Simulation summary

isolated neutral N–Ti atom pair, state: lowest found, energy reference: free atoms
functional: scalar-relativistic MP2
remark: not checked against measurements
interaction potential at an internuclear distance of 1.4 Å: -5.029 eV

isolated neutral Ag–Cs atom pair, state: lowest found, energy reference: free atoms
functional: scalar-relativistic Hartree-Fock
remark: not checked against measurements
interaction potential at an internuclear distance of 0.8 Å: 734.0 eV
interaction potential at an internuclear distance of 0.9 Å: 469.7 eV
interaction potential at an internuclear distance of 1 Å: 297.1 eV
interaction potential at an internuclear distance of 1.1 Å: 189.0 eV
interaction potential at an internuclear distance of 1.2 Å: 122.1 eV
interaction potential at an internuclear distance of 1.3 Å: 80.42 eV

isolated neutral H–Cr atom pair, state: lowest found, energy reference: free atoms
functional: scalar-relativistic CCSD(T)
remark: not checked against measurements
interaction potential at an internuclear distance of 0.8 Å: 12.89 eV
interaction potential at an internuclear distance of 0.9 Å: 7.353 eV
interaction potential at an internuclear distance of 1 Å: 3.737 eV
interaction potential at an internuclear distance of 1.1 Å: 1.350 eV
interaction potential at an internuclear distance of 1.2 Å: -0.207 eV
interaction potential at an internuclear distance of 1.3 Å: -1.186 eV

an isolated pair of neutral K and Sn atoms, lowest electronic state found, relative to the separate atoms
functional: scalar-relativistic PBE0
remark: not checked against measurements
interaction potential at an internuclear distance of 0.25 Å: 9857.2 eV
interaction potential at an internuclear distance of 0.3 Å: 6542.0 eV
interaction potential at an internuclear distance of 0.35 Å: 4413.0 eV
interaction potential at an internuclear distance of 0.4 Å: 3100.5 eV
interaction potential at an internuclear distance of 0.45 Å: 2252.8 eV
interaction potential at an internuclear distance of 0.5 Å: 1685.1 eV

isolated neutral N–Hg atom pair, state: lowest found, energy reference: free atoms
functional: scalar-relativistic r2SCAN
remark: not checked against measurements
interaction potential at an internuclear distance of 1.8 Å: 1.221 eV
interaction potential at an internuclear distance of 2 Å: 0.316 eV
interaction potential at an internuclear distance of 2.2 Å: 0.029 eV
interaction potential at an internuclear distance of 2.4 Å: -0.044 eV

isolated neutral Ba–Os atom pair, state: lowest found, energy reference: free atoms
functional: scalar-relativistic r2SCAN
remark: not checked against measurements
interaction potential at an internuclear distance of 0.4 Å: 8875.8 eV
interaction potential at an internuclear distance of 0.45 Å: 6171.2 eV
interaction potential at an internuclear distance of 0.5 Å: 4445.0 eV
interaction potential at an internuclear distance of 0.6 Å: 2457.1 eV
interaction potential at an internuclear distance of 0.7 Å: 1411.4 eV
interaction potential at an internuclear distance of 0.8 Å: 840.0 eV

isolated neutral Be–Ta atom pair, state: lowest found, energy reference: free atoms
functional: scalar-relativistic r2SCAN
remark: not checked against measurements; lacks spin-orbit coupling, which matters here
interaction potential at an internuclear distance of 2.2 Å: -1.452 eV

an isolated pair of neutral I and Ba atoms, lowest electronic state found, relative to the separate atoms
functional: scalar-relativistic Hartree-Fock
remark: not checked against measurements
interaction potential at an internuclear distance of 0.35 Å: 10497.7 eV
interaction potential at an internuclear distance of 0.4 Å: 7306.6 eV
interaction potential at an internuclear distance of 0.45 Å: 5239.0 eV
interaction potential at an internuclear distance of 0.5 Å: 3836.1 eV
interaction potential at an internuclear distance of 0.6 Å: 2122.8 eV
interaction potential at an internuclear distance of 0.7 Å: 1296.6 eV

isolated neutral Ge–Se atom pair, state: lowest found, energy reference: free atoms
functional: scalar-relativistic PBE0
remark: not checked against measurements
interaction potential at an internuclear distance of 2 Å: -4.804 eV

isolated neutral Nb–Pd atom pair, state: lowest found, energy reference: free atoms
functional: scalar-relativistic ωB97M-V
remark: not checked against measurements
interaction potential at an internuclear distance of 0.7 Å: 922.1 eV
interaction potential at an internuclear distance of 0.8 Å: 541.6 eV
interaction potential at an internuclear distance of 0.9 Å: 318.8 eV
interaction potential at an internuclear distance of 1 Å: 191.7 eV
interaction potential at an internuclear distance of 1.1 Å: 117.4 eV
interaction potential at an internuclear distance of 1.2 Å: 72.18 eV

isolated neutral Be–Br atom pair, state: lowest found, energy reference: free atoms
functional: scalar-relativistic r2SCAN
remark: not checked against measurements
interaction potential at an internuclear distance of 0.1 Å: 9750.7 eV
interaction potential at an internuclear distance of 0.125 Å: 6756.5 eV
interaction potential at an internuclear distance of 0.15 Å: 4883.8 eV
interaction potential at an internuclear distance of 0.2 Å: 2789.3 eV
interaction potential at an internuclear distance of 0.25 Å: 1756.1 eV
interaction potential at an internuclear distance of 0.3 Å: 1195.1 eV

isolated neutral S–Mn atom pair, state: lowest found, energy reference: free atoms
functional: scalar-relativistic CCSD(T)
remark: not checked against measurements
interaction potential at an internuclear distance of 0.2 Å: 7685.2 eV
interaction potential at an internuclear distance of 0.25 Å: 4899.7 eV
interaction potential at an internuclear distance of 0.3 Å: 3206.8 eV
interaction potential at an internuclear distance of 0.35 Å: 2180.5 eV
interaction potential at an internuclear distance of 0.4 Å: 1532.9 eV
interaction potential at an internuclear distance of 0.45 Å: 1104.6 eV

an isolated pair of neutral Ga and Ba atoms, lowest electronic state found, relative to the separate atoms
functional: scalar-relativistic Hartree-Fock
remark: not checked against measurements
interaction potential at an internuclear distance of 0.7 Å: 819.5 eV
interaction potential at an internuclear distance of 0.8 Å: 496.4 eV
interaction potential at an internuclear distance of 0.9 Å: 305.7 eV
interaction potential at an internuclear distance of 1 Å: 195.6 eV
interaction potential at an internuclear distance of 1.1 Å: 130.3 eV
interaction potential at an internuclear distance of 1.2 Å: 89.36 eV

an isolated pair of neutral Nb and Au atoms, lowest electronic state found, relative to the separate atoms
functional: scalar-relativistic CCSD(T)
remark: not checked against measurements
interaction potential at an internuclear distance of 2.2 Å: -1.831 eV

isolated neutral Sn–Tl atom pair, state: lowest found, energy reference: free atoms
functional: scalar-relativistic ωB97M-V
remark: not checked against measurements
interaction potential at an internuclear distance of 0.9 Å: 544.9 eV
interaction potential at an internuclear distance of 1 Å: 348.4 eV
interaction potential at an internuclear distance of 1.1 Å: 224.8 eV

isolated neutral P–Kr atom pair, state: lowest found, energy reference: free atoms
functional: scalar-relativistic MP2
remark: not checked against measurements
interaction potential at an internuclear distance of 0.5 Å: 1110.6 eV
interaction potential at an internuclear distance of 0.6 Å: 623.2 eV
interaction potential at an internuclear distance of 0.7 Å: 377.0 eV
interaction potential at an internuclear distance of 0.8 Å: 245.3 eV
interaction potential at an internuclear distance of 0.9 Å: 166.9 eV
interaction potential at an internuclear distance of 1 Å: 114.7 eV